Simulation summary

We ran r²SCAN+rVV10 on Al2Sr2BaAs4 (C2/m) and found that its me* along b is 0.14 mₑ, its electron effective mass along an axis tilted 20 degrees from [10−1] is 0.88 mₑ and its electron effective mass along an axis tilted 20 degrees from [101] is 1.6 mₑ.